Computed values

Sc3PdAg3O8 (C2/m), Cu substituting for Ag (site 2 of 2), 1 in 6; DFT (PBEsol); substitution energy E_sub: -0.26 eV
TiS3 (P21/m), Bi substituting for S (site 2 of 3), 1 in 24; SCAN+rVV10 (remark: doubtful: the cell isn't fully relaxed); substitution energy E_sub: 1.97 eV
Al4Pt2Cr (C2/m), gallium incorporated on the aluminum sublattice (11-fold site), 1 out of 24; hybrid DFT (HSE06); substitution energy E_sub: 0.53 eV
Si2GeSn (R3m), C substituting for Sn (site 1 of 2), 1 in 8; hybrid DFT (HSE06) (remark: doubtful: it includes the strain energy of another functional's geometry); substitution energy E_sub: 2.03 eV
BaCa2Mg2Sn2 (R-3m), Pb substituting for Mg, 1 in 8; r2SCAN+rVV10+SOC (remark: doubtful: it includes the strain energy of another functional's geometry); substitution energy E_sub: 0.34 eV
Au6La5Sr (C2/m), gallium incorporated on the gold sublattice (next to 6 Au, 6 La and 2 Sr), 1 out of 18; r2SCAN+rVV10 (remark: doubtful); substitution energy E_sub: 0.40 eV
Sc3Zn9Al2 (C2/m), Lu substituting for Sc (12-fold site), 1 in 6; PET-MAD-S 1.6 (machine-learned potential); substitution energy E_sub: -0.12 eV
CaNi4Ga8 (C2/m), Zn substituting for Ni, 1 in 8; DFT (r2SCAN); substitution energy E_sub: 1.02 eV
B2 CoSc, iridium incorporated on the cobalt sublattice, 1 out of 16; DFT (r2SCAN); substitution energy E_sub: -1.82 eV
La2TaNbO8 (P2), Zr substituting for La (site 1 of 2), 1 in 4; hybrid DFT (HSE06) (remark: doubtful: it includes the strain energy of another functional's geometry); substitution energy E_sub: 2.14 eV
In3PAsSb (Pm), Te substituting for As (site 1 of 2), 1 in 4; TM (remark: doubtful); substitution energy E_sub: 0.38 eV
Ge3Si5 (I-42m), phosphorus incorporated on the germanium sublattice (site 1 of 2), 1 out of 12; PET-MAD-S 1.6 (machine-learned potential); substitution energy E_sub: 0.13 eV
Ir4Ba3Ge16 (Fmmm), calcium incorporated on the barium sublattice (18-fold site), 1 out of 6; r2SCAN+rVV10; substitution energy E_sub: 0.87 eV
A15 V3Ge (Pm-3n), cadmium incorporated on the germanium sublattice, 1 out of 8; MACE-MPA-0 (machine-learned potential); substitution energy E_sub: 2.64 eV
Zn4NiRh3 (P4/mmm), silver incorporated on the rhodium sublattice (8-fold site), 1 out of 12; TM (remark: doubtful: it includes the strain energy of another functional's geometry); substitution energy E_sub: 0.17 eV
CaYS2 (P63/mmc), Zr substituting for Ca, 1 in 8; PET-MAD-S 1.6 (machine-learned potential); substitution energy E_sub: 1.41 eV
Rh3Ti (Pm-3m), molybdenum incorporated on the rhodium sublattice, 1 out of 24; DFT (PBEsol); substitution energy E_sub: 0.91 eV
chalcopyrite InCuSe2 (I-42d), arsenic incorporated on the selenium sublattice, 1 out of 16; hybrid DFT (HSE06) (remark: doubtful: it includes the strain energy of another functional's geometry); substitution energy E_sub: 1.62 eV
SnSi2As4 (P-42m), bismuth incorporated on the tin sublattice, 1 out of 4; DFT (PBEsol); substitution energy E_sub: 0.76 eV
Pt2HfS3Se3, arsenic incorporated on the sulfur sublattice (site 2 of 3) in a sheet, 1 out of 9; PET-OMat-S (machine-learned potential); substitution energy E_sub: 0.22 eV
Mo4Ti2Si5 (C2/c), arsenic incorporated on the silicon sublattice (next to 6 Mo, 3 Si and 1 Ti), 1 out of 20; DFT (r2SCAN); substitution energy E_sub: 0.82 eV
UBaSi2O8 (Cmcm), antimony incorporated on the silicon sublattice, 1 out of 4; DFT (PBEsol); substitution energy E_sub: 6.16 eV
Y2CuNi3Ge4 (P-4m2), Pb substituting for Ge (site 2 of 3), 1 in 12; hybrid DFT (HSE06); substitution energy E_sub: 1.69 eV
Mo6VNb (P4/mmm), titanium incorporated on the molybdenum sublattice (site 2 of 3), 1 out of 24; hybrid DFT (HSE06); substitution energy E_sub: -0.18 eV